Mo3Al (Pm-3n), interstitial O, most stable site, O next to 1 Al and 3 Mo, O taken from H2O with release of H2 | r2SCAN (remark: not checked against measurements) | solution energy E_sol excluding zero-point energy: 2.42 eV | zero-point-corrected energy of solution ΔE_sol: 2.23 eV